{"compound": "hydroxylated (-111) surface of monoclinic ZrO2 with 4.5 bridging OH groups per nm²", "system": "surface Zr atom (bonded to 6 O, and to N of the adsorbate; 1.2 Å below the adsorbate-free surface's top heavy atom) beside the adsorbed product of the step (O)2Zr(NMe2)2* + H2O → (O)2Zr(NMe2)(OH)* + HNMe2 (earlier: Zr(NMe2)4 binds at O-H and loses NMe2 as HNMe2, then the grafted group loses NMe2 as HNMe2 to another O-H), adsorbate coverage of 0.75 per nm²", "method": "r²SCAN ΔSCF on r²SCAN+rVV10 geometries", "remark": "its lab check passed, but had no case like this; the product may have lower forms; less sure for a transition metal in a compound", "core-level Zr 3d5/2 binding-energy shift (relative to the substrate's own line) [eV]": 0.00, "initial-state part of the Zr 3d5/2 shift (relative to the substrate's own line) [eV]": 0.04, "final-state (screening) part of the Zr 3d5/2 shift (relative to the substrate's own line) [eV]": -0.04}
{"compound": "wurtzite-structure AlN with 8.33% of its cation sites occupied by Y", "system": "fully relaxed Al44Y4N48 supercell, one special quasi-random structure", "method": "hybrid DFT (HSE06)", "remark": "not checked against measurements", "lattice constant a [Å]": 3.168, "lattice constant c [Å]": 5.014}
{"compound": "gaseous Sc(vinyl)Cl2⁺", "system": "doublet, rearranged, cation of: dichloro(vinyl)scandium", "method": "ωB97X-D3(BJ)", "Hirshfeld charge on the Sc atom [e]": 0.85, "Hirshfeld charge on each Cl atom [e]": -0.13, "Hirshfeld spin population on the Sc atom": 0.10, "Hirshfeld spin population on each Cl atom": 0.00}
{"compound": "argutite (germania)", "system": "germanium–oxygen divacancy, charge -1, spin 1/2, about Cs symmetry, nucleus: O with 2 Ge at 1.78 Å, 2.78 Å from the atom with the most spin, mean of 2 alike", "method": "r²SCAN on HSE06 geometries", "remark": "the sign means little, as η is near 1", "quadrupole coupling eQVzz/h of ¹⁷O [MHz]": -6.37}
{"compound": "amorphous ternary oxide containing indium and zinc in a mole ratio of 1 to 1", "system": "In atom (bonded to 5 O; to 6 O without the defect; 2.20 Å from the defect) at an O vacancy (charge 0; the missing O was bonded to 2 In and 1 Zn; nearest metals In at 1.7 Å, Zn at 2.0 Å, In at 2.2 Å, In at 3.1 Å and Zn at 3.8 Å)", "method": "DFT (r2SCAN)", "remark": "not checked against measurements; a learned potential made the glass; with the core hole its sign may differ", "initial-state In 1s binding-energy shift (relative to its element's mean in the defect-free film) [eV]": -0.10, "initial-state In 1s binding-energy shift (relative to the same atom without the defect) [eV]": 0.54}
{"compound": "gallium(III) oxide (Ga2O3)", "space_group": "C2/m, no. 12", "system": "monoclinic β-Ga₂O₃ type, a > c > b, β = 104°, under uniaxial compressive stress along [010]", "method": "DFT (r2SCAN)", "remark": "past the first instability in r2SCAN", "true compressive stress (at 24% compressive strain) [GPa]": 139.6, "true compressive stress (at 26% compressive strain) [GPa]": 164.7, "true compressive stress (at 28% compressive strain) [GPa]": 192.7, "true compressive stress (at 30% compressive strain) [GPa]": 221.4}
{"compound": "reaction Ru(acac)2(CO)2* → Ru(acac)(CO)2* + acac* on Ru/Si-terminated CsCl-type RuSi(110)", "system": "acac: acetylacetonate", "method": "r²SCAN+rVV10//rev-vdW-DF2", "remark": "this method puts whole depositions too far uphill", "reaction energy (each species adsorbed separately) [eV]": -1.69}
{"compound": "surface reaction SiN(ads) → N(ads) + Si(ads) on Mo(321)", "method": "r²SCAN+rVV10//rev-vdW-DF2", "remark": "not checked against measurements", "reaction energy (each species adsorbed separately) [eV]": -0.51}